DFT results

Crystal; Symmetry; Method; Result
Mn2(SO3)(OH)2; Pnma, #62; r2SCAN+U; formation enthalpy -1.59 eV/atom
hafnium aluminum silicide HfAlSi; Cmcm, #63; r²SCAN; "abs(C_Q) for Al 0.254 MHz; max. NQR freq. (Al) 0.069 MHz; principal EFG component V_zz at the Si site 4.77 ×10²¹ V/m²; Si-site field-gradient asymmetry parameter 0.56"